DFT results

## TaNbMo2Co8 (P3m1), +2% uniaxial strain along [1-100]
PBEsol results
average DOS within approximately ±0.4 eV of the Fermi level: 1.482 states/eV per atom
spin polarization near the Fermi level: -5.61 %
max. atomic spin moment ms: 0.556 Bohr magnetons
E_strain: 5.388 meV atom⁻¹
uniaxial tensile stress (negative in compression): 6.917 GPa

## hollandite-type RbRu4O8, ε_biax = +1.2% in the (001) plane
PBEsol results
average DOS within approximately ±0.4 eV of the Fermi level: 0.671 states/eV per atom
E_strain: 1.979 meV atom⁻¹
mean in-plane stress σ∥ (positive = tensile): 2.486 GPa

## hexagonal TaNbVN3 (P-6m2, No. 187), P-6m2 ordering, 0% unlike pairs
revPBE results
average DOS within approximately ±0.4 eV of the Fermi level: 0.160 states/eV per atom

## orthorhombic NbMo3Se8 (Imm2, No. 44)
GFN1-xTB (tight binding) results
average DOS within approximately ±0.4 eV of the Fermi level: 0.320 states/eV per atom